Q: What does r²SCAN ΔSCF on r²SCAN+rVV10 geometries give for a surface Hf atom (bonded to 6 O, and to Cl of the adsorbate; 3.3 Å below the adsorbate-free surface's top heavy atom) beside intact adsorbed SiMe3Cl on amorphous HfO2 with 6.7 OH groups/nm² (adsorbed at an areal density of 0.84/nm²) (remark: its lab check passed, but had no case like this; one small patch, and a learned potential made the glass; less sure for a transition metal in a compound)?
A: The ΔBE(Hf 4f7/2) vs. the substrate peak is 0.27 eV, the initial-state contribution to the substrate-referenced hafnium 4f7/2 binding-energy shift is 0.21 eV and the relaxation contribution to the Hf 4f7/2 chemical shift with respect to the substrate peak is 0.06 eV.